crystal & space group & functional & remark & energy of formation [eV per atom] & observed \\
\hline
CrHfCN & Cm & MACE-MPA-0 (machine-learned potential) & - & -0.76 & - \\
NbRuCo2 & P4/mmm & GGA-PBEsol & - & -0.18 & - \\
Ag2AlGaSe4 & I-4 & WC & doubtful: it includes the strain energy of another functional's geometry & -0.49 & - \\
rhombohedral barium titanium oxide & R3m & GGA-PBEsol & - & -3.19 & BaTiO3 (P4mm): formation enthalpy -1659.8 kJ/mol (298 K) \\